Formula & Space group & Case & Theory & Remark & a$_{iso}$(⁶⁷Zn) [MHz] & Axial hyperfine parameter b(⁶⁷Zn) (where A∥ = a + 2b) [MHz] \\
\hline
wurtzite zinc oxide & P6$_{3}$mc & lithium–copper defect pair (Li$_\text{Zn}$–Cu$_\text{Zn}$), charge 0, spin 1, about Cs symmetry, nucleus: Zn with 4 O at 1.95 to 2.04 Å, 3.23 Å from the atom with the most spin, mean of 2 alike & r2SCAN on HSE06 geometries & the isotropic part lacks core polarization & -4.21 & -0.68 \\